PInO₃ in Pnma, #62 by SevenNet-l3i5 (machine-learned potential) -> incompressibility 80 GPa
Cs₂AuCuTe₂ in C2/m, #12 by PBEsol -> incompressibility 13 GPa